- W2MoCrN4 [P3m1], +1% biaxial strain in the (10-10) plane: revTPSS (remark: doubtful) density of states within about 0.2 eV of the Fermi energy 0.458 states/eV per atom
- Sr2HfSnO6 [P4/mmm]: PBE mean atomic volume 14.1 Å^3/atom
- fluorite-type NiSi2, -2% equibiaxial strain in (111): PW91 density of states within about 0.2 eV of the Fermi energy 0.303 states/eV per atom, ⟨vF⟩ 6.358 10⁵ m/s
- O4SiTi [No. 3]: PBEsol+U (remark: doubtful) mh* (harmonic average over directions) 2.148 m₀
- MoO9W2 [No. 65]: PBEsol bulk modulus B0 180 GPa
- CdF6Sn [No. 148]: PBE (remark: doubtful) mh* (harmonic average over directions) 3.485 m₀
- Al5InSb6 [P31m], -2% biaxial strain in the (0001) plane: LDA min. optical phonon freq. at Γ (imag. as negative) 39.66 cm^-1
- NiAs-type MoN: PBE bulk modulus B0 339 GPa; vs measured: MoN (δ, hexagonal): bulk modulus 345 GPa
- Zn2InAlO5 [P63/mmc]: WC E_form -2.01 eV/atom
- CN4Nb3Ta2 [No. 156]: PBEsol density of states within about 0.2 eV of the Fermi energy 0.292 states/eV per atom
- ordered Mg0.25Cd0.5Zn0.25S [No. 156]: mBJ CBM effective mass 0.30 m₀
- AlAsGa2Sb2 [No. 44], strained +4.5% in shear between [001] and [100]: PBE average distance from each atom to its closest neighbor 2.585 Å, shortest As nearest-neighbour distance 2.513 Å, longest center-to-vertex distance in the As coordination polyhedron 2.561 Å
- O4SiZr [No. 125], strained +4.5% in shear between [100] and [001]: PBEsol (remark: doubtful) CBM effective mass 1.93 m₀
- O6PbSrTi2 [No. 99], fixed CaPbTi2O6 cell: PBE calculated band gap 1.79 eV; vs measured: Pb0.5Sr0.5TiO3 (alloy): optical gap 3.55 eV (film)
- ordered ScGa0.5Al0.5O3 [No. 146]: MACE-MPA-0+D3(BJ) (machine-learned potential) bulk modulus B0 194 GPa
- ordered InTe0.5Se0.5 [No. 160]: PET-OMAD-S+D3(BJ) (machine-learned potential) elastic stiffness coefficient c44 12.34 GPa, Poisson's ratio νH in the Hill approximation 0.294